Simulation summary

CBrN [Pmmn], at 2 GPa; r²SCAN+D3(BJ); volume 19 Å3/atom
Cs2SeBr6 [Fm-3m, No. 225]; r²SCAN+rVV10; calculated bandgap 2.1 eV